First-principles data

r²SCAN run on tetragonal CaMg2In4 (I4/mmm) finished: Ca 3d projected DOS at the Fermi level (states/eV per Ca atom) = 0.40, In 5s projected DOS at the Fermi level (states/eV per In atom) = 0.10, In 5p projected DOS at the Fermi level (states/eV per In atom) = 0.44